Calculated properties

crystal, symmetry, system, functional, remark, result
"Cl-substituted OH/Si(111) (one OH atop each outermost Si, 5.2 OH per nm² replaced)", -, 1.15 nm² cell, r2SCAN+rVV10, this method missed its lab check on level shifts, shift of the vacuum level from the unmodified surface (against the potential deep in the slab) 1.09 eV
β-Si3N4(0001) surface with 6.0 OH and 6.0 NH groups per nm², -, "C atom (bonded to H, 2 C and Mg; one of 10 alike) of intact adsorbed MgCp2, coverage 0.67 per nm²", PBEsol ΔSCF on r2SCAN+rVV10 geometries, "not checked against measurements; the surface is metastable, as it has a lower form", "core-level C 1s binding-energy shift (relative to C bonded to H, 2 C and Mg in gaseous MgCp2) -1.12 eV"
HZO, #7, "C–Sr defect pair (CO–SrHf), polar orthorhombic phase, Hf and Zr in alternate (001) planes, charge -2, on the O site with 2 Hf at 2.12 to 2.24 Å and 2 Zr at 2.15 to 2.26 Å, atom: Sr with 7 O at 2.32 to 2.89 Å and 1 C at 2.54 Å, part of the defect", PBEsol ΔSCF on r2SCAN geometries, "such values missed their lab check, which had only other elements", core-level Sr 3d binding-energy shift (relative to Sr on Hf's site at charge -2) 0.20 eV
the reaction CH3CH2CH3* → CH3CH2CH2* + H* on Al/Cu-terminated η2-CuAl(001) (axes b < c < a), -, -, rev-vdW-DF2, not checked against measurements, reaction energy (each species adsorbed separately) -0.05 eV
reaction SiH3N(CH3)2* → SiH2N(CH3)2* + H* on Si-terminated tetragonal MoSi2(112) precovered with 4.0 N(CH3)2 per nm², -, 1.24 nm² cell, harmonic transition-state theory on r2SCAN+rVV10//rev-vdW-DF2, "the same calculation in rev-vdW-DF2 missed its lab check on clean surfaces' barriers; the surface itself rearranges; may be too fast, as any rise to the separated fragments isn't counted", "log10 of the forward rate constant in s⁻¹ (200 °C) -0.3; log10 of the forward rate constant in s⁻¹ (300 °C) 1.6; log10 of the forward rate constant in s⁻¹ (400 °C) 3.0; log10 of the reaction probability per collision from the gas (300 °C, if the layer doesn't block it) -11.6"
surface step Si3H8(ads) → SiH3SiH2(ads) + SiH3(ads) on Ni/Si-terminated NiSi(111) with a preadsorbed iPr-amd coverage of 1.3 nm⁻², -, "1.54 nm² cell, iPr-amd: N,N'-diisopropylacetamidinate", harmonic transition-state theory on optB88-vdW//rev-vdW-DF2, "the same calculation in rev-vdW-DF2 missed its lab check on clean surfaces' barriers; the layer rearranges into a higher form than its reference, and a lower one may exist", "log10 of the backward rate constant in s⁻¹ (300 °C, per site at unit coverages) -6.6; log10 of the reaction probability per collision from the gas (300 °C, if the layer doesn't block it) -5.9"
gaseous ZnEt(CF3), -, name: ethyl(trifluoromethyl)zinc, G0W0@ωB97X-D3(BJ)//ωB97X-D3(BJ), not checked against measurements, "binding energy of occupied level 14 (counted from the highest, with levels of like energy grouped) 20.5 eV; binding energy of occupied level 15 (counted from the highest, with levels of like energy grouped) 22.7 eV; binding energy of occupied level 16 (counted from the highest, with levels of like energy grouped) 24.2 eV; binding energy of occupied level 17 (counted from the highest, with levels of like energy grouped) 37.3 eV; binding energy of occupied level 18 (counted from the highest, with levels of like energy grouped) 39.6 eV"
4H-silicon carbide, -, "B–P defect pair (BC–PSi), 4H polytype, charge +1, spin 1/2, on the quasi-cubic site of C and the quasi-cubic site of Si, about C1 symmetry", HSE06, -, net spin on all the B atoms 0.31 electrons; net spin on all the C atoms 0.51 electrons; net spin on all the P atoms 0.01 electrons; net spin on all the Si atoms 0.17 electrons